Simulation summary

With DFT-r2SCAN, we obtain for the La-Ag-Zn compound La2Ag2Zn (#12) a bulk modulus of 54 GPa.

With r2SCAN+SOC, we obtain for BaCu2GeSe4 (I222) a valence spin splitting of 0.00 meV, a valence spin splitting coefficient α of 0.12 eV Å, a conduction spin splitting of 0.00 meV and a conduction spin splitting coefficient α of 0.15 eV Å.